adlayer of phosphorus atoms on the Ni/Si-terminated NiSi(010) slab (bulk lattice parameters b < a < c), in-plane cell area 1.16 nm² by optB88-vdW//rev-vdW-DF2 (remark: not checked against measurements; at best metastable in rev-vdW-DF2) => average formation energy per adsorbate with respect to PH3 and H2 gases, 15.6 adsorbates/nm² -0.49 eV
adlayer of SiH3 on the Si termination of NbSi2(10-12), in-plane cell area 1.53 nm² by optB88-vdW//rev-vdW-DF2 (remark: not checked against measurements; at best metastable in rev-vdW-DF2; lies above a mixture of thinner and denser layers in rev-vdW-DF2) => average formation energy per adsorbate with respect to SiH4 and H2 gases, 9.1 adsorbates/nm² -0.12 eV
N(CH3)2(ads) layer on ZrSi2(021) (Si-term., c < a < b), in-plane cell area 0.92 nm² by rev-vdW-DF2 (remark: not checked against measurements; the surface itself rearranges; a forced packing, past saturation) => average formation energy ΔE_form per adsorbed species at 6.6 adsorbates/nm², with gaseous CH4, NH3 and H2 as references 1.83 eV
Si-terminated (210) surface of TiSi (indexed with b < c < a) with a layer of adsorbed Ti atoms, in-plane cell area 0.97 nm² by optB88-vdW//rev-vdW-DF2 (remark: not checked against measurements; lies above a mixture of thinner and denser layers in rev-vdW-DF2; the program warned about an electronic state) => ΔE_f per adsorbate at 6.2 nm^-2 vs. Ti(s), mean 0.64 eV, ΔE_f per adsorbate at 8.2 nm^-2 vs. Ti(s), mean 0.49 eV, ΔE_f per adsorbate at 10.3 nm^-2 vs. Ti(s), mean 0.41 eV, ΔE_f per adsorbate at 12.3 nm^-2 vs. Ti(s), mean 0.30 eV
NH on CsCl-type RuSi(110) with mixed Ru/Si termination, in-plane cell area 0.97 nm² by rev-vdW-DF2 (remark: not checked against measurements; the surface itself rearranges) => average formation energy per adsorbate with respect to NH3 and H2 gases, 10.3 adsorbates/nm² -0.06 eV, average formation energy per adsorbate with respect to NH3 and H2 gases, 12.3 adsorbates/nm² 0.04 eV, average formation energy per adsorbate with respect to NH3 and H2 gases, 14.4 adsorbates/nm² 0.21 eV, average formation energy per adsorbate with respect to NH3 and H2 gases, 16.5 adsorbates/nm² 0.36 eV
an adlayer of Al(CH3) on Co(0001), 0.85 nm² cell by RPBE//rev-vdW-DF2 (remark: not checked against measurements) => ΔE_f per adsorbate at 1.2 nm^-2 vs. Al(s), CH4(g), H2(g), mean -0.26 eV, ΔE_f per adsorbate at 3.5 nm^-2 vs. Al(s), CH4(g), H2(g), mean -0.26 eV, ΔE_f per adsorbate at 4.7 nm^-2 vs. Al(s), CH4(g), H2(g), mean -0.25 eV, ΔE_f per adsorbate at 5.9 nm^-2 vs. Al(s), CH4(g), H2(g), mean -0.21 eV, ΔE_f per adsorbate at 7.1 nm^-2 vs. Al(s), CH4(g), H2(g), mean -0.16 eV, ΔE_f per adsorbate at 8.2 nm^-2 vs. Al(s), CH4(g), H2(g), mean -0.04 eV
an adlayer of CN on Mo/N-terminated β-Mo2N(001), 1.08 nm² cell by optB88-vdW//rev-vdW-DF2 (remark: not checked against measurements) => average formation energy ΔE_form per adsorbed species at 0.9 adsorbates/nm², with gaseous CH4, NH3 and H2 as references 1.07 eV, average formation energy ΔE_form per adsorbed species at 1.9 adsorbates/nm², with gaseous CH4, NH3 and H2 as references 1.12 eV, average formation energy ΔE_form per adsorbed species at 3.7 adsorbates/nm², with gaseous CH4, NH3 and H2 as references 1.19 eV, average formation energy ΔE_form per adsorbed species at 5.6 adsorbates/nm², with gaseous CH4, NH3 and H2 as references 1.39 eV, average formation energy ΔE_form per adsorbed species at 7.4 adsorbates/nm², with gaseous CH4, NH3 and H2 as references 1.74 eV, average formation energy ΔE_form per adsorbed species at 8.3 adsorbates/nm², with gaseous CH4, NH3 and H2 as references 1.91 eV
an adlayer of atomic O on Mo/Si-terminated tetragonal MoSi2(110), 1.25 nm² cell by RPBE//rev-vdW-DF2 (remark: not checked against measurements; lies above a mixture of thinner and denser layers in rev-vdW-DF2) => average formation energy per adsorbed species at 8.0 per square nanometre, relative to O2 in the gas phase -2.69 eV
an adlayer of MeCp on Hf/N-terminated HfN(100), 1.54 nm² cell by RPBE//rev-vdW-DF2 (remark: not checked against measurements; the program warned about an electronic state) => average formation energy per adsorbate with respect to CH4 and H2 gases, 3.9 adsorbates/nm² 7.25 eV, average formation energy per adsorbate with respect to CH4 and H2 gases, 4.5 adsorbates/nm² 7.56 eV
overlayer of CH3O on Si-terminated C49-TiSi2(021) (a < c < b setting), in-plane cell area 1.36 nm² by optB88-vdW//rev-vdW-DF2 (remark: not checked against measurements; the surface itself rearranges; at best metastable in rev-vdW-DF2; may be far too high, as forms that rebuild the surface were set aside) => average formation energy ΔE_form per adsorbed species at 11.1 adsorbates/nm², with gaseous CH4, H2O and H2 as references 0.19 eV, average formation energy ΔE_form per adsorbed species at 13.3 adsorbates/nm², with gaseous CH4, H2O and H2 as references 0.64 eV
adsorbed CHC layer on N-terminated ε-phase TaN(10-11), in-plane cell area 1.12 nm² by rev-vdW-DF2 (remark: not checked against measurements) => average formation energy per adsorbate with respect to CH4 and H2 gases, 0.9 adsorbates/nm² 1.87 eV, average formation energy per adsorbate with respect to CH4 and H2 gases, 2.7 adsorbates/nm² 1.97 eV, average formation energy per adsorbate with respect to CH4 and H2 gases, 3.6 adsorbates/nm² 1.96 eV, average formation energy per adsorbate with respect to CH4 and H2 gases, 4.5 adsorbates/nm² 2.37 eV, average formation energy per adsorbate with respect to CH4 and H2 gases, 5.4 adsorbates/nm² 2.65 eV, average formation energy per adsorbate with respect to CH4 and H2 gases, 6.3 adsorbates/nm² 2.90 eV
OH adlayer on the Pt(111) surface, in-plane cell area 1.29 nm² by r2SCAN+rVV10//rev-vdW-DF2 (remark: at best metastable in rev-vdW-DF2) => average formation energy per adsorbate with respect to H2O and H2 gases, 7.0 adsorbates/nm² 0.36 eV, average formation energy per adsorbate with respect to H2O and H2 gases, 15.5 adsorbates/nm² 0.50 eV
N(CH3)2 on CoSi(100) with mixed Co/Si termination, in-plane cell area 1.17 nm² by optB88-vdW//rev-vdW-DF2 (remark: not checked against measurements) => average formation energy ΔE_form per adsorbed species at 6.0 adsorbates/nm², with gaseous CH4, NH3 and H2 as references 1.55 eV
atomic Al adsorbed on Al/Ru-terminated RuAl(110), in-plane cell area 1.01 nm² by RPBE//rev-vdW-DF2 (remark: not checked against measurements) => ΔE_f per adsorbate at 11.8 nm^-2 vs. Al(s), mean -0.65 eV, ΔE_f per adsorbate at 15.8 nm^-2 vs. Al(s), mean -0.50 eV
NH2/γ-TiAl(110) (Al-terminated), in-plane cell area 1.37 nm² by rev-vdW-DF2 (remark: not checked against measurements; the surface itself rearranges; at best metastable in rev-vdW-DF2) => average formation energy per adsorbate with respect to NH3 and H2 gases, 13.1 adsorbates/nm² -0.56 eV, average formation energy per adsorbate with respect to NH3 and H2 gases, 16.1 adsorbates/nm² -0.35 eV
F overlayer of adatoms on Si-terminated NiSi2(111), in-plane cell area 1.15 nm² by optB88-vdW//rev-vdW-DF2 (remark: not checked against measurements; the surface itself rearranges; at best metastable in rev-vdW-DF2; may be far too high, as forms that rebuild the surface were set aside) => average formation energy per adsorbed species at 15.6 per square nanometre, relative to F2 in the gas phase -3.90 eV
SiH3 adlayer on the Mo(111) surface, in-plane cell area 1.2 nm² by rev-vdW-DF2 (remark: a forced packing, past saturation) => average formation energy per adsorbate with respect to SiH4 and H2 gases, 6.7 adsorbates/nm² -2.46 eV
an adlayer of MoCp on Si-terminated Mo3Si(110), 2.03 nm² cell by RPBE//rev-vdW-DF2 (remark: not checked against measurements) => ΔE_f per adsorbate at 3.9 nm^-2 vs. Mo(s), CH4(g), H2(g), mean 6.61 eV
CN adlayer on the Rh(211) surface, in-plane cell area 1.07 nm² by RPBE//rev-vdW-DF2 => average formation energy ΔE_form per adsorbed species at 0.9 adsorbates/nm², with gaseous CH4, NH3 and H2 as references 1.94 eV, average formation energy ΔE_form per adsorbed species at 2.8 adsorbates/nm², with gaseous CH4, NH3 and H2 as references 1.97 eV, average formation energy ΔE_form per adsorbed species at 3.7 adsorbates/nm², with gaseous CH4, NH3 and H2 as references 2.22 eV, average formation energy ΔE_form per adsorbed species at 5.6 adsorbates/nm², with gaseous CH4, NH3 and H2 as references 2.42 eV, average formation energy ΔE_form per adsorbed species at 7.5 adsorbates/nm², with gaseous CH4, NH3 and H2 as references 2.67 eV, average formation energy ΔE_form per adsorbed species at 8.4 adsorbates/nm², with gaseous CH4, NH3 and H2 as references 2.82 eV
Ni-terminated (100) surface of δ-phase Ni2Si with adsorbed I atoms (lattice axes b < a < c), in-plane cell area 1.05 nm² by rev-vdW-DF2 (remark: not checked against measurements; at best metastable in rev-vdW-DF2; a forced packing, past saturation) => average formation energy per adsorbed species at 8.6 per square nanometre, relative to I2 in the gas phase -1.02 eV
C5H5 adsorbed on the Al/Sc-terminated Al3Sc(111) surface, in-plane cell area 2.03 nm² by RPBE//rev-vdW-DF2 (remark: not checked against measurements; the surface itself rearranges) => average formation energy per adsorbate with respect to CH4 and H2 gases, 3.0 adsorbates/nm² 6.20 eV, average formation energy per adsorbate with respect to CH4 and H2 gases, 3.4 adsorbates/nm² 6.27 eV
atomic Al adsorbed on Al/Ni-terminated NiAl(110), in-plane cell area 0.94 nm² by optB88-vdW//rev-vdW-DF2 (remark: not checked against measurements; at best metastable in rev-vdW-DF2) => ΔE_f per adsorbate at 14.9 nm^-2 vs. Al(s), mean -0.23 eV
CH3O/θ-CuAl2(001), Al-terminated surface, in-plane cell area 1.46 nm² by rev-vdW-DF2 (remark: not checked against measurements) => average formation energy ΔE_form per adsorbed species at 0.7 adsorbates/nm², with gaseous CH4, H2O and H2 as references -0.45 eV, average formation energy ΔE_form per adsorbed species at 2.7 adsorbates/nm², with gaseous CH4, H2O and H2 as references -0.36 eV
atomic F overlayer on the Si-Ti co-terminated (0001) face of Ti5Si3, in-plane cell area 1.44 nm² by rev-vdW-DF2 (remark: not checked against measurements; the program warned about an electronic state) => average formation energy per adsorbed species at 0.7 per square nanometre, relative to F2 in the gas phase -5.32 eV, average formation energy per adsorbed species at 2.1 per square nanometre, relative to F2 in the gas phase -5.31 eV
an adlayer of SiH on Si-terminated MnP-type RhSi(011) (axes b < a < c), 1.58 nm² cell by RPBE//rev-vdW-DF2 (remark: not checked against measurements; at best metastable in rev-vdW-DF2) => average formation energy per adsorbate with respect to SiH4 and H2 gases, 13.9 adsorbates/nm² 0.10 eV
an adlayer of atomic C on Si-terminated Mo5Si3(110), 1.01 nm² cell by rev-vdW-DF2 (remark: not checked against measurements; lies above a mixture of thinner and denser layers in rev-vdW-DF2) => average formation energy per adsorbate with respect to CH4 and H2 gases, 4.0 adsorbates/nm² 2.32 eV
an adlayer of atomic Si on Si-terminated PtSi(011) (axes b < a < c), 1.58 nm² cell by optB88-vdW//rev-vdW-DF2 (remark: not checked against measurements) => average formation energy per adsorbate with respect to SiH4 and H2 gases, 0.6 adsorbates/nm² 0.16 eV, average formation energy per adsorbate with respect to SiH4 and H2 gases, 10.1 adsorbates/nm² -0.08 eV, average formation energy per adsorbate with respect to SiH4 and H2 gases, 12.7 adsorbates/nm² -0.03 eV, average formation energy per adsorbate with respect to SiH4 and H2 gases, 15.8 adsorbates/nm² 0.02 eV
NH2 adlayer on the Ir(111) surface, in-plane cell area 1.03 nm² by rev-vdW-DF2 (remark: lies above a mixture of thinner and denser layers in rev-vdW-DF2) => average formation energy per adsorbate with respect to NH3 and H2 gases, 12.6 adsorbates/nm² 0.10 eV, average formation energy per adsorbate with respect to NH3 and H2 gases, 13.6 adsorbates/nm² 0.21 eV
F overlayer of adatoms on Si-terminated TaSi2(10-12), in-plane cell area 1.53 nm² by r2SCAN+rVV10//rev-vdW-DF2 (remark: not checked against measurements; the surface itself rearranges; may be far too high, as forms that rebuild the surface were set aside) => average formation energy per adsorbed species at 15.7 per square nanometre, relative to F2 in the gas phase -4.07 eV, average formation energy per adsorbed species at 19.6 per square nanometre, relative to F2 in the gas phase -4.05 eV
Si-terminated (210) surface of HfSi (indexed with b < c < a) with a layer of adsorbed C atoms, in-plane cell area 1.07 nm² by r2SCAN+rVV10//rev-vdW-DF2 (remark: not checked against measurements; the surface itself rearranges; lies above a mixture of thinner and denser layers in rev-vdW-DF2) => average formation energy per adsorbate with respect to CH4 and H2 gases, 9.4 adsorbates/nm² 2.36 eV
an adlayer of atomic W on W(110), 1.14 nm² cell by optB88-vdW//rev-vdW-DF2 (remark: not checked against measurements; lies above a mixture of thinner and denser layers in rev-vdW-DF2) => ΔE_f per adsorbate at 3.5 nm^-2 vs. W(s), mean 0.86 eV, ΔE_f per adsorbate at 5.3 nm^-2 vs. W(s), mean 0.77 eV, ΔE_f per adsorbate at 7.0 nm^-2 vs. W(s), mean 0.53 eV, ΔE_f per adsorbate at 8.8 nm^-2 vs. W(s), mean 0.48 eV, ΔE_f per adsorbate at 10.5 nm^-2 vs. W(s), mean 0.32 eV, ΔE_f per adsorbate at 12.3 nm^-2 vs. W(s), mean 0.20 eV
SiCl adlayer on the Ru(0001) surface, in-plane cell area 1.02 nm² by r2SCAN+rVV10//rev-vdW-DF2 (remark: at best metastable in rev-vdW-DF2; a forced packing, past saturation) => average formation energy ΔE_form per adsorbed species at 15.7 adsorbates/nm², with gaseous SiH4, HCl and H2 as references -0.33 eV